Calculated properties

Li2BaP2 (No. 139) by PBEsol -> shear modulus (Hill average) 42.71 GPa, Young's modulus (Hill average) 98.63 GPa, elastic constant C11 114.2 GPa, elastic constant C12 30.21 GPa, elastic constant C13 21.22 GPa, elastic constant C33 69.25 GPa
SrCdOTe (No. 186) by SevenNet-l3i5 (machine-learned potential) -> shear modulus (Hill average) 18.80 GPa, Young's modulus (Hill average) 49.05 GPa, elastic constant C11 72.44 GPa, elastic constant C12 33.47 GPa, elastic constant C13 27.44 GPa, elastic constant C33 58.00 GPa